{"compound": "Si substituting for Co at the coincidence interface of B20 CoSi(001) with bcc Ta(110)", "system": "one antisite atom per 1.15 nm², matched at 6:15 surface cells, rotated by 1°, Ta strained by 2.7% and -3.2%", "method": "DFT-r2SCAN", "remark": "not checked against measurements; an idealized interface, with no sites tried inside the Ta; the host has moments that may be an artifact; the interface was relaxed in a higher electronic state; the conductor would break within itself first", "free-surface segregation energy from a substitutional site in bulk CoSi (negative if bound) (antisite atom on the Ta fracture surface) [eV]": -2.60}
{"compound": "S substituting for Si at the coincidence interface of B20 CoSi(001) with Ru(0001)", "system": "one solute atom per 0.96 nm², matched at 5:15 surface cells, rotated by 11.6°, Ru strained by 2.5% and -1.4%", "method": "DFT-r2SCAN", "remark": "not checked against measurements; an idealized interface, with no sites tried inside the Ru; the host has moments that may be an artifact; the interface was relaxed in a higher electronic state; the conductor would break within itself first", "free-surface segregation energy from a substitutional site in bulk CoSi (negative if bound) (solute on the Ru fracture surface) [eV]": -2.81}
{"compound": "Cl substituting for Si at the coincidence interface of B20 CoSi(001) with Ti(0001)", "system": "one solute atom per 1.15 nm², matched at 6:15 surface cells, rotated by 0°, Ti strained by 3.4% and -0.5%", "method": "DFT-r2SCAN", "remark": "not checked against measurements; an idealized interface, with no sites tried inside the Ti; the partner has distorted; a lower structure may exist; a lower, rearranged form isn't counted; the host has moments that may be an artifact; the interface was relaxed in a higher electronic state; the conductor would break within itself first", "substitutional-solute segregation energy to the CoSi fracture surface from bulk CoSi (negative for favorable segregation) [eV]": -5.33}
{"compound": "Cl substituting for Si at the coincidence interface of B20 CoSi(001) with N-terminated TiN(111)", "system": "one solute atom per 1.15 nm², matched at 6:15 surface cells, rotated by 0°, TiN strained by 1.5% and -2.4%", "method": "DFT-r2SCAN", "remark": "not checked against measurements; an idealized interface, with no sites tried inside the TiN; the host has moments that may be an artifact; the interface was relaxed in a higher electronic state", "substitutional-solute segregation energy to the CoSi fracture surface from bulk CoSi (negative for favorable segregation) [eV]": -5.32}
{"compound": "Si substituting for Co at the coincidence interface of B20 CoSi(001) with two sheets of graphene", "system": "one antisite atom per 0.77 nm², matched at 4:15 surface cells, rotated by 15°, graphene strained by 0.8% and -3%", "method": "r²SCAN+rVV10", "remark": "not checked against measurements; an idealized interface, with no sites tried inside the graphene; may not be fully relaxed; the host has moments that may be an artifact; the interface was relaxed in a higher electronic state", "ΔE_seg (free surface) for an antisite atom moving from a bulk CoSi substitutional site onto the CoSi fracture surface, negative if bound [eV]": -2.48}
{"compound": "S substituting for Co at the coincidence interface of B20 CoSi(001) with O-terminated α-quartz SiO2(0001)", "system": "one solute atom per 1.54 nm², matched at 8:7 surface cells, rotated by 0°, SiO2 strained by 2.9% and 1.8%", "method": "DFT-r2SCAN", "remark": "not checked against measurements; an idealized interface, with no sites tried inside the SiO2; the partner has distorted; the host has moments that may be an artifact; the interface was relaxed in a higher electronic state; a lower, rearranged form isn't counted; the conductor would break within itself first; the fracture surfaces are metastable; the bare oxygen-rich face may have a lower form", "substitutional-solute segregation energy to the CoSi fracture surface from bulk CoSi (negative for favorable segregation) [eV]": -7.40}
{"compound": "S substituting for Co at the coincidence interface of B20 CoSi(001) with Ta-terminated WC-type TaN(0001)", "system": "one solute atom per 1.54 nm², matched at 8:21 surface cells, rotated by 0°, TaN strained by -0.5% and -1.5%", "method": "DFT-r2SCAN", "remark": "not checked against measurements; an idealized interface, with no sites tried inside the TaN; the host has moments that may be an artifact; the interface was relaxed in a higher electronic state; a lower, rearranged form on a fracture surface isn't counted; the conductor would break within itself first", "substitutional-solute segregation energy to the CoSi fracture surface from bulk CoSi (negative for favorable segregation) [eV]": -5.64}